Computed values

Formula; Symmetry; System; Theory; Result
SnI3F; Pnma; at 4.5 GPa; B3PW91; calculated band gap 1.35 eV
TiZrCN; #99; -; SCAN; "reflectance at 589 nm 33.52 %; refractive index at 589 nm 2.247; extinction coefficient at 589 nm 1.726; refractive index at 193 nm 2.083; extinction coefficient at 193 nm 1.931"